DFT results

At the RPBE//rev-vdW-DF2 level, the reaction Mo(CH2CHCH2)Cp(CO)2* → Mo(CH2CHCH2)Cp(CO)* + CO* on Mo(321) precovered with 10.8 H per nm² (1.67 nm² cell) (remark: the saddle has no imaginary mode on a rigid slab; the top lies below the separated reactants or products) shows an E_TS relative to the gas-phase reactant of 0.71 eV and a transition-state energy relative to that on the clean surface, both referenced to the gas phase of 2.69 eV.